Task: estimate the optB88-vdW//rev-vdW-DF2 result for CH3CH(CH3)NCHCNC(CH2)CH2 adsorbed on the Ni(111) surface (remark: the same calculation in rev-vdW-DF2 missed its lab check).
Answer: formation energy (against CH4(g), NH3(g) and H2(g)) 7.28 eV

Task: estimate the HISS result for F on O's site in amorphous In-Ga oxide (In:Ga = 1:2) (at an O site originally bonded to Ga at 1.79 Å, Ga at 1.83 Å, Fermi level at the conduction band minimum, against ½F2 and ½O2) (remark: a learned potential made the glass; not checked against measurements; one site in one model).
Answer: formation energy (charge +1) -0.13 eV and formation energy (charge -1) -0.81 eV